DFT results

[transition-state theory on PBEsol with r2SCAN+rVV10's prefactor] Au/Mg(0001) (single adatom, B step, triangular microfacet) (remark: the same calculation in r2SCAN+rVV10 missed its lab check on barriers; the adatom is metastable, as it's lower once it enters or rearranges the surface; only a scale, as the barrier is under 3 kT): terrace hopping rate per path at 25 °C = 4.2e+11 s⁻¹, terrace hopping rate per path at 100 °C = 5.4e+11 s⁻¹, terrace hopping rate per path at 250 °C = 7.2e+11 s⁻¹, terrace hopping rate per path at 400 °C = 8.5e+11 s⁻¹